DFT results

crystal  symmetry  case  method  remark  result
alpha-aluminum(III) oxide  R-3c  arsenic substitutional on oxygen (AsO), M_tot = 1 μ_B at q = +4, M_tot = 0 μ_B at q = +3  HSE06  it has rearranged away from the named sites; an unsure charge correction; such energies were too low in their lab check  vertical photoluminescence energy for electron capture at charge +4 3.50 eV; vertical photoionisation energy for electron release from charge state +3 6.68 eV; E_em for hole capture at q = +3 (vertical, if radiative) 1.43 eV; vertical excitation energy from the VBM to the defect level, initial charge state +4 4.61 eV
4H-carborundum  P6_3mc  complex of a vacant silicon site and a scandium substitutional on silicon (VSi–ScSi), Si(k) and Si(k) sites, total magnetization 1 μ_B (q = 0) and 2 μ_B (q = -1)  HISS  the same atoms are lower as another defect; the spin is unsure; may be a broken-symmetry spin state; such values missed their lab check  vertical photoluminescence energy for electron capture at charge 0 1.71 eV; vertical photoionisation energy for electron release from charge state -1 2.77 eV; E_em for hole capture at q = -1 (vertical, if radiative) 0.91 eV; vertical excitation energy from the VBM to the defect level, initial charge state 0 1.97 eV
β-Ga2O3  C2/m  As on Ga's site, on the Ga site with 4 O neighbours at a mean 1.84 Å, net spin 0 μB at charge +2 and 1 μB at charge +1  r2SCAN  one charge is never the lowest (negative U); the host also self-traps holes; such energies were too low in their lab check  E_em for hole capture at q = +1 (vertical, if radiative) 0.64 eV
monoclinic hafnium(IV) oxide  -  complex of a vacant oxygen site and a tungsten substitutional on hafnium (VO–WHf), O site with 4 Hf ligands, mean bond length 2.20 Å, net spin moment 1 μB when the charge is +1 and 2 μB when it is 0  r2SCAN  such energies were too low in their lab check  vertical photoluminescence energy for electron capture at charge +1 0.76 eV; vertical photoionisation energy for electron release from charge state 0 2.35 eV
wurtzite gallium mononitride  -  complex of a vacant gallium site and a phosphorus substitutional on nitrogen (VGa–PN), M_tot = 1 μ_B at q = -2, M_tot = 0 μ_B at q = -3  HISS  the same atoms are lower as another defect; such values missed their lab check  vertical photoluminescence energy for electron capture at charge -2 0.31 eV; vertical photoionisation energy for electron release from charge state -3 1.43 eV; E_em for hole capture at q = -3 (vertical, if radiative) 2.63 eV; vertical excitation energy from the VBM to the defect level, initial charge state -2 3.75 eV
zinc-blende gallium monoarsenide  F-43m  complex of interstitial hydrogen and a selenium substitutional on arsenic (H_i–Se_As), total spin moment of 0 μB in the +2 charge state and 1 μB in the +1 charge state, with a metastable structure in the +1 charge state  HISS  one charge is never the lowest (negative U); the pair isn't bound at some charges; such values missed their lab check  vertical photoluminescence energy for electron capture at charge +2 0.22 eV; vertical photoionisation energy for electron release from charge state +1 1.04 eV; E_em for hole capture at q = +1 (vertical, if radiative) 0.68 eV; vertical excitation energy from the VBM to the defect level, initial charge state +2 1.50 eV
cubic yttrium sesquioxide  -  bismuth substitutional on yttrium (BiY), Y site with 6 O ligands, mean bond length 2.28 Å, net spin moment 0 μB when the charge is +2 and 1 μB when it is +1  HISS  one charge is never the lowest (negative U); the host also self-traps holes; such values missed their lab check  E_em for hole capture at q = +1 (vertical, if radiative) 1.13 eV; vertical excitation energy from the VBM to the defect level, initial charge state +2 4.14 eV
monoclinic ZrO2  P21/c  Ni on Zr's site, net spin 2 μB at charge +2 and 1 μB at charge +1, in a metastable form at charge +2  HISS  the same atoms are lower as another defect; a lower electronic state was found; such values missed their lab check  vertical photoluminescence energy for electron capture at charge +2 3.91 eV
zinc-blende Si0.5Ge0.5  -  iridium substitutional on silicon (IrSi), ordered compound, not a random alloy, M_tot(q = 0) = 1 μB, M_tot(q = -1) = 0 μB  DD-r²SCAN  the same atoms are lower as another defect; the spin is unsure; such values missed their lab check  vertical photoluminescence energy for electron capture at charge 0 0.08 eV; vertical photoionisation energy for electron release from charge state -1 0.41 eV; E_em for hole capture at q = -1 (vertical, if radiative) 0.68 eV; vertical excitation energy from the VBM to the defect level, initial charge state 0 1.02 eV
bixbyite diindium trioxide  -  complex of a vacant indium site and a fluorine substitutional on oxygen (VIn–FO), In site with 6 O ligands, mean bond length 2.19 Å, net spin moment 2 μB when the charge is +2 and 1 μB when it is +1  r2SCAN  the same atoms are lower as another defect; one charge would lose its carrier to a band; such energies were too low in their lab check  vertical photoluminescence energy for electron capture at charge +2 1.01 eV
α-quartz SiO2  P3221  Al on Si's site next to Sn on Si's site, net spin 1 μB at charge 0 and 0 μB at charge -1  HSE06  the pair isn't bound at some charges; such energies were too low in their lab check  vertical photoluminescence energy for electron capture at charge 0 5.01 eV; vertical photoionisation energy for electron release from charge state -1 7.22 eV; E_em for hole capture at q = -1 (vertical, if radiative) 0.60 eV; vertical excitation energy from the VBM to the defect level, initial charge state 0 2.82 eV
ordered Hf0.5Zr0.5O2  Pc  aluminum substitutional on zirconium (AlZr), M_tot = 2 μ_B at q = +1, M_tot = 1 μ_B at q = 0  DD-r²SCAN  the same atoms are lower as another defect; such values missed their lab check  vertical photoluminescence energy for electron capture at charge +1 4.01 eV
C (carbon)  Fd-3m  platinum on a lattice site (PtC), M_tot = 1 μ_B at q = +1, M_tot = 0 μ_B at q = 0  HISS  the spin is unsure; such values missed their lab check  vertical photoluminescence energy for electron capture at charge +1 2.94 eV; vertical photoionisation energy for electron release from charge state 0 3.67 eV; E_em for hole capture at q = 0 (vertical, if radiative) 2.35 eV; vertical excitation energy from the VBM to the defect level, initial charge state +1 3.08 eV
rutile titanium(IV) oxide  P4_2/mnm  iron substitutional on titanium (FeTi), M_tot = 3 μ_B at q = +1, M_tot = 4 μ_B at q = 0  r2SCAN  one charge is never the lowest (negative U); the spin is unsure; depends on the cell's size; such energies were too low in their lab check  vertical photoluminescence energy for electron capture at charge +1 0.88 eV
beta-trisilicon tetranitride  P6_3/m  complex of interstitial hydrogen and a vacant silicon site (H_i–Va_Si), M_tot = 1 μ_B at q = -2, M_tot = 0 μ_B at q = -3  r2SCAN  one charge is never the lowest (negative U); such energies were too low in their lab check  vertical photoluminescence energy for electron capture at charge -2 2.52 eV; vertical photoionisation energy for electron release from charge state -3 3.65 eV; E_em for hole capture at q = -3 (vertical, if radiative) 1.34 eV; vertical excitation energy from the VBM to the defect level, initial charge state -2 2.47 eV
diamond-cubic germanium  Fd-3m  divacancy (V2) (VGe–VGe), M_tot = 1 μ_B at q = -1, M_tot = 2 μ_B at q = -2  DD-r²SCAN  the spin is unsure; a lower electronic state was found; less sure for a partly filled level; depends on the cell's size; such values missed their lab check  vertical photoluminescence energy for electron capture at charge -1 0.42 eV; vertical photoionisation energy for electron release from charge state -2 0.45 eV; E_em for hole capture at q = -2 (vertical, if radiative) 0.25 eV; vertical excitation energy from the VBM to the defect level, initial charge state -1 0.29 eV
rutile SnO2  P42/mnm  S on O's site, net spin 1 μB at charge +1 and 0 μB at charge 0  HSE06  one charge is never the lowest (negative U); such energies were too low in their lab check  vertical photoluminescence energy for electron capture at charge +1 0.92 eV; vertical photoionisation energy for electron release from charge state 0 2.63 eV; E_em for hole capture at q = 0 (vertical, if radiative) 0.23 eV; vertical excitation energy from the VBM to the defect level, initial charge state +1 1.94 eV
diamond cubic elemental silicon  Fd-3m  complex of interstitial oxygen and platinum on a lattice site (O_i–Pt_Si), M_tot = 1 μ_B at q = +1, M_tot = 0 μ_B at q = 0  DD-r²SCAN  such values missed their lab check  vertical photoluminescence energy for electron capture at charge +1 0.92 eV; vertical photoionisation energy for electron release from charge state 0 1.14 eV; vertical excitation energy from the VBM to the defect level, initial charge state +1 0.23 eV
Si2N2O  Cmc21  O on N's site, net spin 1 μB at charge 0 and 0 μB at charge -1, in a metastable form at charge -1  HISS  one charge is never the lowest (negative U); such values missed their lab check  vertical photoluminescence energy for electron capture at charge 0 0.71 eV; vertical photoionisation energy for electron release from charge state -1 3.82 eV; E_em for hole capture at q = -1 (vertical, if radiative) 3.61 eV; vertical excitation energy from the VBM to the defect level, initial charge state 0 6.72 eV
hexagonal lanthanum sesquioxide  P-3m1  cobalt substitutional on lanthanum (CoLa), M_tot = 2 μ_B at q = -2, M_tot = 1 μ_B at q = -3  HSE06  it has rearranged away from the named sites; a lower electronic state was found; the host also self-traps holes; such energies were too low in their lab check  E_em for hole capture at q = -3 (vertical, if radiative) 3.84 eV
ZrSiO4 (zirconium(IV) silicate)  I4_1/amd  nitrogen substitutional on oxygen (NO), M_tot = 1 μ_B at q = 0, M_tot = 0 μ_B at q = -1  HSE06  such energies were too low in their lab check  vertical photoluminescence energy for electron capture at charge 0 2.74 eV; vertical photoionisation energy for electron release from charge state -1 5.22 eV; E_em for hole capture at q = -1 (vertical, if radiative) 1.23 eV; vertical excitation energy from the VBM to the defect level, initial charge state 0 3.72 eV
alpha-quartz germanium(IV) oxide  P3_121  titanium substitutional on germanium (TiGe), M_tot = 1 μ_B at q = +1, M_tot = 0 μ_B at q = 0  HSE06  the same atoms are lower as another defect; such energies were too low in their lab check  vertical photoluminescence energy for electron capture at charge +1 3.92 eV; vertical excitation energy from the VBM to the defect level, initial charge state +1 1.66 eV